DFT results

We ran optPBE-vdW on tetragonal Au1 K1 Si2 (P4/mmm, no. 123) (remark: doubtful: the gap is so narrow that the bands may be inverted) and found that its hole effective mass (harmonic mean over directions) is 0.518 m_0. We ran LDA on trigonal Cd2 Pd1 (P-3m1, no. 164) and found that its bulk modulus B_0 is 108 GPa.